First-principles data

Within r²SCAN+rVV10, Al3SbP2 [Cc] is found to have a magnetic moment per atom of 0.00 μB/atom.
Interstitial H in PtCuBe2 [Fm-3m] was studied in MS2, where its change in total magnetization of the cell upon insertion of one H atom equals 0.00 μ_B.
Within HSE, Al₃SbTe₆ [P-31c, trigonal] is found to have a calculated band gap of 2.26 eV.
Within r²SCAN, Ru₄Hg₃SrO₁₂ [C2/m, monoclinic] is found to have a shear modulus of 20 GPa and an elastic modulus of 55 GPa.